{"compound": "trigonal Mg₂Ga₂Se₅", "space_group": "P3̄m1, trigonal", "method": "r²SCAN+rVV10", "calculated density [g/cm3]": 4.64, "energy relative to competing phases [meV/atom]": 8, "atomization energy per atom [eV per atom]": 3.62}
{"compound": "orthorhombic Zr₂CuAl₅", "space_group": "Pbam, orthorhombic", "method": "r2SCAN meta-GGA", "calculated density [g/cm3]": 4.77, "energy relative to competing phases [meV/atom]": 1, "atomization energy per atom [eV per atom]": 4.68, "density of states at the Fermi level [per eV per atom]": 0.26}
{"compound": "cinnabar-type HgSe", "space_group": "P3₂21, trigonal", "method": "r²SCAN+rVV10", "calculated density [g/cm3]": 8.89, "energy relative to competing phases [meV/atom]": -157, "atomization energy per atom [eV per atom]": 1.98, "experiment": "HgSe (F-43m): cohesive energy = 344 kJ/mol (heats of formation); HgSe (tiemannite, F-43m): density = 8.266 g/cm³"}
{"compound": "cubic Cd₄OS₃", "space_group": "P4̄3m, cubic", "method": "r2SCAN meta-GGA", "calculated density [g/cm3]": 5.13, "energy relative to competing phases [meV/atom]": 68, "atomization energy per atom [eV per atom]": 2.85}
{"compound": "pyrochlore Ho₂Ti₂O₇", "method": "r2SCAN meta-GGA", "calculated density [g/cm3]": 7.03, "energy relative to competing phases [meV/atom]": 14, "experiment": "density = 6940 kg/m³"}
{"compound": "SrMnSb2", "space_group": "P4/nmm", "method": "r2SCAN meta-GGA", "calculated density [g/cm3]": 5.63, "energy relative to competing phases [meV/atom]": 7, "atomization energy per atom [eV per atom]": 3.29, "density of states at the Fermi level [per eV per atom]": 0.16}
{"compound": "orthorhombic Sc₂NiS", "space_group": "Cmcm, orthorhombic", "method": "r2SCAN meta-GGA", "calculated density [g/cm3]": 4.37, "energy relative to competing phases [meV/atom]": 24, "atomization energy per atom [eV per atom]": 5.19, "density of states at the Fermi level [per eV per atom]": 0.79}
{"compound": "orthorhombic SiS", "space_group": "Cmc2₁, orthorhombic", "method": "r²SCAN+rVV10", "calculated density [g/cm3]": 2.26, "energy relative to competing phases [meV/atom]": 76, "atomization energy per atom [eV per atom]": 4.44, "experiment": "SiS (phase not stated): density = 1.85 g/cm³"}
{"compound": "tetragonal CaHfIr", "space_group": "P4/nmm, tetragonal", "method": "r2SCAN meta-GGA", "calculated density [g/cm3]": 9.31, "energy relative to competing phases [meV/atom]": 27, "atomization energy per atom [eV per atom]": 5.86, "density of states at the Fermi level [per eV per atom]": 1.02}
{"compound": "tetragonal Fe₄Ni₅", "space_group": "I4/mmm, tetragonal", "method": "r2SCAN meta-GGA", "calculated density [g/cm3]": 8.53, "energy relative to competing phases [meV/atom]": 30, "atomization energy per atom [eV per atom]": 4.74, "density of states at the Fermi level [per eV per atom]": 0.98}
{"compound": "orthorhombic Sr₅Bi₂Sb₂", "space_group": "Cmce, orthorhombic", "method": "r²SCAN+rVV10", "calculated density [g/cm3]": 5.61, "energy relative to competing phases [meV/atom]": 8, "atomization energy per atom [eV per atom]": 3.44}
{"compound": "orthorhombic P₄Se₃", "space_group": "Pnma, orthorhombic", "method": "r²SCAN+D4", "calculated density [g/cm3]": 3.18, "energy relative to competing phases [meV/atom]": 23}
{"compound": "orthorhombic ZrRhCu₂", "space_group": "Pmmn, orthorhombic", "method": "r²SCAN+rVV10", "calculated density [g/cm3]": 9.28, "energy relative to competing phases [meV/atom]": 11, "atomization energy per atom [eV per atom]": 5.43, "density of states at the Fermi level [per eV per atom]": 0.46}
{"compound": "cubic Ta₃Al", "space_group": "Pm3̄n, cubic", "method": "r2SCAN meta-GGA", "calculated density [g/cm3]": 13.61, "energy relative to competing phases [meV/atom]": 76, "atomization energy per atom [eV per atom]": 7.02, "density of states at the Fermi level [per eV per atom]": 1.35}
{"compound": "tetragonal SrLa₄Te₅", "space_group": "I4/m, tetragonal", "method": "r²SCAN+rVV10", "calculated density [g/cm3]": 6.23, "energy relative to competing phases [meV/atom]": 23, "atomization energy per atom [eV per atom]": 5.00, "density of states at the Fermi level [per eV per atom]": 0.55}
{"compound": "cubic Hf₃PSe₃", "space_group": "I4₁32, cubic", "method": "r²SCAN+rVV10", "calculated density [g/cm3]": 9.10, "energy relative to competing phases [meV/atom]": -32, "atomization energy per atom [eV per atom]": 6.03}
{"compound": "cubic TiRu₃C", "space_group": "Pm3̄m, cubic", "method": "r2SCAN meta-GGA", "calculated density [g/cm3]": 9.42, "atomization energy per atom [eV per atom]": 6.49, "density of states at the Fermi level [per eV per atom]": 0.253}
{"compound": "rhombohedral PbNiF₆", "space_group": "R3̄, rhombohedral", "method": "r2SCAN meta-GGA", "calculated density [g/cm3]": 5.90, "energy relative to competing phases [meV/atom]": -30, "atomization energy per atom [eV per atom]": 3.76}
{"compound": "cubic Cr₄SiSe₈", "space_group": "F4̄3m, cubic", "method": "r2SCAN meta-GGA", "calculated density [g/cm3]": 5.10, "energy relative to competing phases [meV/atom]": 40, "atomization energy per atom [eV per atom]": 3.71}
{"compound": "tapiolite-(Mn) (MnTa₂O₆)", "method": "r²SCAN+U", "calculated density [g/cm3]": 8.00, "energy relative to competing phases [meV/atom]": 10, "experiment": "MnTa2O6 (columbite, Pbcn): density = 8.02 g/cm³ (X-ray density)"}
{"compound": "Ho3AlS6", "space_group": "Cmc21", "method": "r²SCAN+rVV10", "calculated density [g/cm3]": 5.35, "energy relative to competing phases [meV/atom]": -7}
{"compound": "Ba6AgO2", "space_group": "C2/m", "method": "HSE06 hybrid DFT", "calculated density [g/cm3]": 4.29, "energy relative to competing phases [meV/atom]": 135}
{"compound": "monoclinic LaCu₂In₂", "space_group": "C2/m, monoclinic", "method": "DFT (PBEsol)", "calculated density [g/cm3]": 7.85, "energy relative to competing phases [meV/atom]": 38, "density of states at the Fermi level [per eV per atom]": 0.54}
{"compound": "zinc-blende Ge₀.₅Si₀.₅", "space_group": "F4̄3m, cubic", "method": "r2SCAN meta-GGA", "calculated density [g/cm3]": 3.92, "energy relative to competing phases [meV/atom]": 13, "atomization energy per atom [eV per atom]": 4.26}
{"compound": "orthorhombic Sc₄SbTe₃", "space_group": "Cmmm, orthorhombic", "method": "DFT (PBEsol)", "calculated density [g/cm3]": 5.80, "energy relative to competing phases [meV/atom]": 49, "density of states at the Fermi level [per eV per atom]": 0.60}
{"compound": "monoclinic Nb₂Te", "space_group": "C2/m, monoclinic", "method": "r2SCAN meta-GGA", "calculated density [g/cm3]": 7.81, "energy relative to competing phases [meV/atom]": 123, "atomization energy per atom [eV per atom]": 5.27, "density of states at the Fermi level [per eV per atom]": 0.60}
{"compound": "thortveitite-type In₂Ge₂O₇", "method": "r2SCAN meta-GGA", "calculated density [g/cm3]": 5.66, "energy relative to competing phases [meV/atom]": -5, "atomization energy per atom [eV per atom]": 4.79}
{"compound": "trigonal YAl₃Cl₁₂", "space_group": "P3₁12, trigonal", "method": "r²SCAN+rVV10", "calculated density [g/cm3]": 2.09, "energy relative to competing phases [meV/atom]": 39, "atomization energy per atom [eV per atom]": 3.99}
{"compound": "enargite-type Cu₃PSe₄", "method": "r2SCAN meta-GGA", "calculated density [g/cm3]": 5.47, "energy relative to competing phases [meV/atom]": -18, "atomization energy per atom [eV per atom]": 3.35}
{"compound": "orthorhombic ZnBeO₂", "space_group": "Pna2₁, orthorhombic", "method": "r2SCAN meta-GGA", "calculated density [g/cm3]": 4.91, "energy relative to competing phases [meV/atom]": 27, "atomization energy per atom [eV per atom]": 5.02}
{"compound": "orthorhombic Sr₂BiO₄", "space_group": "Pbam, orthorhombic", "method": "r2SCAN meta-GGA", "calculated density [g/cm3]": 6.57, "energy relative to competing phases [meV/atom]": 41, "atomization energy per atom [eV per atom]": 4.72, "density of states at the Fermi level [per eV per atom]": 0.29}
{"compound": "C12A7 electride (Ca₆Al₇O₁₆)", "method": "r²SCAN+rVV10", "calculated density [g/cm3]": 2.66, "energy relative to competing phases [meV/atom]": 26, "atomization energy per atom [eV per atom]": 6.24, "density of states at the Fermi level [per eV per atom]": 0.07}